First-principles data

crystal & symmetry & system & method & calculated HOMO-LUMO gap [eV] \\
\hline
In5Al2PAs6 & Imm2 & neutral As interstitial, 28-atom cell & HSE06 hybrid DFT & 0.000 \\